Computed values

aqueous [TiO(C6H5O)(OH)3]²⁻, square pyramidal, singlet, ligand bound by 1 phenolic O; ligand, in any protonation state: phenolate by B3LYP-D4/C-PCM with 12 explicit outer waters -> mean bond length from Ti to the ligand's phenolic O 2.063 Å, mean bond length from Ti to oxo 1.680 Å, mean bond length from Ti to hydroxide 1.975 Å, number of hydrogen bonds donated to the outer waters 2, number of hydrogen bonds accepted from the outer waters 9